First-principles data

Cu4TiSiSe2Te4 (Cm) by r2SCAN -> mean separation ⟨d⟩ between titanium and its 10 closest neighbors 3.308 Å, mean separation ⟨d⟩ between silicon and its 10 closest neighbors 3.198 Å